First-principles data

| Formula | System | Functional | Hirshfeld charge q(W) [e] | Hirshfeld charge of the phosphine ligand [e] | Hirshfeld spin population on the W atom | Hirshfeld fragment spin of the phosphane ligand |
|---|---|---|---|---|---|---|
| gaseous W(PH3)⁺ | sextet, cation of: (phosphine)tungsten | ωB97X-D3(BJ) | 0.54 | 0.46 | 4.76 | 0.24 |